WNbO4 [P-421m]
functional: CHGNet 0.3.0 (machine-learned potential)
remark: doubtful: it relaxed to a cell whose proportions differ from the given one's by over 8%
GH: 40.63 GPa
isotropic Young's modulus in the Voigt–Reuss–Hill (VRH) scheme: 112.7 GPa
elastic modulus C11: 177.9 GPa
elastic modulus C12: 150.9 GPa
elastic modulus C13: 151.9 GPa
elastic modulus C33: 260.1 GPa